With LDA on r2SCAN+rVV10 geometries, we obtain for an unsupported (111) nanosheet comprising 5 cationic layers of orthorhombic Pca21-HfO₂ (polar axis c, 1 O²⁻ added on the positive face and 1 O²⁻ removed from the negative face per 45 Å² cell) (remark: not checked against measurements; includes the effect of the field from its faces' net charge) an energy change from the bare film (per pair of charges put on the faces, negative if favorable) of -0.141 eV.
Calculations on a substrate-free ZrO₂ film 6 cation layers thick, cut parallel to the (001) plane of the tetragonal P42/nmc crystal (Miller indices referred to a 3.6 × 3.6 × 5.2 Å cell, 2 NH₃ adsorbed per 26 Å² surface cell on each side) with one-shot HSE06 on r2SCAN+rVV10 orbitals and geometries (remark: not checked against measurements; the bare film is only metastable; it may have no barrier to the lower form; only metastable) yield an energy change from the bare film (per NH3 taken up, negative if favorable) of -0.644 eV.